First-principles data

* β-Si3N4(10-10), initially bare, with 2 N replaced by 3 O at 3.0 per nm², recoil ejection of SiO3 from the surface, whole-group outward normal kick of SiO3 (shared ligands counted), surface bonds 1 Si-N + 3 O-Si, Si depth 1.04 Å below the highest atom, 1.32 nm² cell at 0 K: RPBE on r²SCAN geometries (remark: not checked against measurements) frozen-atom removal energy (to take neutral SiO3 far away with every atom frozen) 15.68 eV
* interstitial O near the a-HfO2/a-SiO2 interface, 5.3 Å deep in the amorphous HfO2 measured from interface #1, number of bonds: 2 to O for charge +2 e, 3 to Hf for charge -2 e: r2SCAN meta-GGA (remark: one site in one model; a metastable level in HSE06; the defect moves or rebonds away from this site; not converged with the cell's size; the same calculation in HSE06 missed its lab check) transition level above valence band of amorphous HfO2 (0/-1) 1.37 eV